We ran r2SCAN on rescaled PBEsol geometries on a free-standing 2.2 nm thick (111) film of cobalt (Fm-3m) (11 atomic layers, 300 K, current along [10-1]) (remark: not checked against measurements) and found that its ballistic conductance normalised to width is 32.7 G₀/nm, its ballistic conductance per unit cross-sectional area is 1.14 ×10¹⁵ S/m², its specific ballistic conductance (G/A) divided by its bulk value is 0.875, its (σ/τ)/(σ/τ)_bulk at equal constant τ is 0.856 and its relative contribution of the majority spin channel to the total ballistic conductance is 50 %. When the electron-induced heterolytic cleavage CHF3 → CF3⁺ + H⁻ in the gas phase is calculated with r2SCAN-D4//ωB97X-D3(BJ) (remark: not checked against measurements), the thermodynamic energy threshold E_thr at 0 K is 12.70 eV. We ran r2SCAN+rVV10 on an unsupported 6-cation-layer HfO2 (001) slab cleaved from the tetragonal P42/nmc phase (indexed on a 3.6 × 3.6 × 5.2 Å cell, with 1 NH3 taken up on each face per 25 Å² cell) (remark: not checked against measurements; the film left that phase as it relaxed, and what it became depends on the search; sensitive to the arrangement of H) and found that its absolute difference in E_vac between the top and bottom surfaces is 0.01 eV. When the reaction [C5H7O2]* + Ru(dmbd)(CO)3 → [C5H7O2]Ru(dmbd)(CO)2* + CO (Ru(dmbd)(CO)3 = tricarbonyl(2,3-dimethylbutadiene)ruthenium) at a full inhibitor layer of acetylacetone (enol) (bound by Hacac + NH2* → C5H7O2* + NH3; 3.4 per nm²), less one molecule per cell, on amorphous Si3N4 with surface densities of 4.3 NH2 and 4.3 NH per nm² (1.16 nm² cell) is calculated with ωB97M-V//r2SCAN+rVV10 (remark: not checked against measurements; its edge-sharing tetrahedra may be unusually reactive; one patch of a glass that a learned potential made; the slab has a lower form), the reaction energy with the products still adsorbed, referenced to the separated reactants is 0.34 eV and the reaction energy between isolated reactants and isolated products is 0.52 eV. We ran CCSD(T)//ωB97X-D3(BJ) on the electron-induced heterolytic cleavage HfClBr → HfBr⁺ + Cl⁻ in the gas phase (remark: not checked against measurements) and found that its thermodynamic energy threshold E_thr at 0 K is 8.68 eV. We ran rev-vdW-DF2 on the reaction RhO(Cp)* → RhO* + (Cp)* on Rh(211) (remark: this method missed its lab check; a bond is so stretched that an adsorbate may be little more than its pieces; the saddle has no imaginary mode on a rigid slab) and found that its activation energy from the adsorbed reactant is 0.27 eV. We ran transition-state theory on rev-vdW-DF2//r2SCAN+rVV10 on (cyclopentadienyl)tris(dimethylamido)hafnium adsorbed on a full inhibitor layer of iodoethane (bound by EtI → C2H5* + I*; 2.7 per nm²) on clean (111) facet of Cu (1.48 nm² cell, gas at 10 Pa) (remark: not checked against measurements; with estimated vibrations) and found that its log10 of the equilibrium fractional coverage of the molecular (non-dissociated) precursor state at 250 °C, ignoring its reactions is -9.4. When the aqueous cleavage of the Sb-O bond of Sb(OH)2-OSb(OH)2 (a cluster model of the native oxide of a III-V compound of Sb) by water (3 further explicit waters, in pure water, associative path) is calculated with ωB97M-V/SMD//B3LYP-D4 (remark: this method missed its lab check), the complexation free energy at 25 °C (reactant complex minus separated reactants) is 15.6 kJ/mol, the ΔG‡(TS1) vs. separated reactants (Sb–O formation, 25 °C) is 20.5 kJ/mol, the ΔG of the first intermediate (adduct) vs. separated reactants at 25 °C is 15.7 kJ/mol, the Gibbs free energy change from the separated reactants to the second intermediate, an adduct, at 25 °C is 68.8 kJ/mol, the Gibbs free energy of TS3 (2 H transfers) relative to the separated reactants at 25 °C is 78.4 kJ/mol and the Gibbs free energy of the third intermediate (adduct) relative to the separated reactants at 25 °C is 24.0 kJ/mol. When a Hf atom (in C6H18HfN3; bonded to 3 N, and to 3 O of the surface) of the adsorbed product of the step Hf(NMe2)4 → Hf(NMe2)3* + NMe2* on pristine (110) facet of rutile-type TiO2 (coverage 0.87 per nm²) is calculated with r2SCAN+rVV10 (remark: the product may have lower forms), the shortest Hf–N bond is 2.04 angstrom, the maximum bond distance r_max(Hf–N) is 2.29 angstrom, the closest Hf–O contact distance to the surface is 2.12 angstrom, the distance from Hf to the farthest surface O atom bonded to it is 2.29 angstrom and the z coordinate relative to the highest non-hydrogen atom of the slab without adsorbate is 1.1 angstrom. We ran HSE06 on r2SCAN geometries on an In atom (neighbours O at 2.02, 2.08, 2.16 and 2.18 Å; H at 1.85 Å; nearest metal In at 3.17 Å; 1.85 Å from the defect) at an O vacancy holding one H (charge -1; as H on metal; the missing O was bonded to 3 In; nearest metals In at 1.5 Å, In at 2.1 Å, In at 2.4 Å, Zn at 2.4 Å and In at 3.6 Å) in amorphous In-Zn oxide (In:Zn = 2:1) (remark: such values missed their lab check, which had only other elements; a learned potential made the glass; it may ionize in a larger cell; metals trap two of the electrons, and in HSE06 such forms are almost never as stable as charge +1; includes a lasting rearrangement of the glass) and found that its ¹¹⁵In NMR quadrupolar coupling parameter C_Q is 236 MHz and its EFG asymmetry parameter η is 0.69. We ran HSE06 on a missing Zr atom in m-zirconium dioxide (charge -1, spin 1/2, about C1 symmetry, nucleus: Zr with 7 O at 1.92 to 2.75 Å, 2.75 Å from the atom with the most spin) (remark: the state is in doubt; the isotropic part is numerically unsure by about 3 MHz; the isotropic part lacks core polarization) and found that its isotropic hyperfine parameter a for zirconium-91 is 2.30 MHz. We ran ωB97M-V/SMD//B3LYP-D4 on the oxidative attack of HO2⁻ on the Si–Si bond of the SiH2(OH)–SiF3 cluster model of Si in water (3 further explicit waters, etchant at 1 mol/L, multistep oxidation) (remark: this method missed its lab check; the change with temperature is unreliable) and found that its effective activation Gibbs energy at 80 °C (maximum rise above the lowest preceding minimum, reactants included) is 38.3 kJ/mol and its common logarithm of the transition-state theory (TST) rate per bond per second in 1 molar etchant at 80 °C is 7.2. When a C atom (in CH3AlCl; bonded to 3 H and Al) of reacted AlMeCl2 (split into CH3AlCl (on Ru) and Cl (on Ru)) on uncovered (0001) face of ruthenium (coverage 0.99 per nm²) is calculated with r2SCAN ΔSCF on r2SCAN+rVV10 geometries (remark: not checked against measurements; other products may be lower), the core-level C 1s binding-energy shift (relative to C bonded to 3 H and Al in gaseous AlMeCl2, after adding the adsorbate-free surface's work function) is -2.37 eV, the initial-state part of the C 1s shift (relative to C bonded to 3 H and Al in gaseous AlMeCl2, after adding the adsorbate-free surface's work function) is -0.31 eV and the final-state (screening) part of the C 1s shift (relative to C bonded to 3 H and Al in gaseous AlMeCl2, after adding the adsorbate-free surface's work function) is -2.06 eV. When HCHO adsorbed on Si0.5Ge0.5(100)-(2×1), with one H on each dimer atom (coverage 0.82 per nm², intact) is calculated with HSE06-D3//r2SCAN+rVV10 (remark: not checked against measurements; one random arrangement of the alloy; at best metastable, as a reacted form is lower in r2SCAN+rVV10), the ΔE_ads (negative means binding) is -0.26 eV. When Sb on Ga's site at the prismatic stacking fault on (11-20) in GaN (P63mc) (with a shift of 1/2[1-101], charge 0) is calculated with r²SCAN, the antimony Bader net charge at the nearest site to the fault plane is 1.56 e, the d_min(Sb–X) at the site nearest the fault plane, X = any neighboring atom is 2.104 angstrom, the Q_Bader(Sb), far from the fault is 1.54 e, the shortest bond length of Sb in the bulk-like region away from the fault is 2.093 angstrom and the V_rel (far from the fault) is 11.5 Å3. We ran ωB97X-D3(BJ) on gaseous Sb(OH)3⁻ (doublet, anion of: trihydroxoantimony) and found that its shortest Sb–O bond length (central atom to ligand) is 2.000 angstrom, its longest center-to-ligand Sb–O distance is 2.200 angstrom, its O-Sb-O bond angle (min.) is 77 ° and its ∠(O–Sb–O)_max is 158 °.